Computed values

Within ωB97M-V/SMD//B3LYP-D4, the intermediate in the aqueous cleavage of the As-O bond of As(OH)2-OAs(OH)2 (a cluster model of the native oxide of a III-V compound of As) by water (3 further explicit waters, in pure water, associative path; at this point: adduct) is found to have a Wiberg bond order between the central As and the leaving O of 0.24, a q_IAO(central As) of 1.34 e and a charge of the departing O atom in the intrinsic atomic orbital basis of -0.78 e.